Computed values

Calculations on Cs2Hg2NiBr8 (cesium mercury nickel bromide) (C2/m) with r²SCAN+U+rVV10 yield an effective hole mass parallel to b of 2.1 m0 and an effective mass of holes at 12° to the bc-plane normal of 26 m0. Calculations on Ca3NS (C2/c) with r²SCAN yield an effective mass of holes at 3° to the bc-plane normal of 4.9 m0, an effective hole mass parallel to b of 5.8 m0 and a hole eff. mass (3° from c) of 23 m0.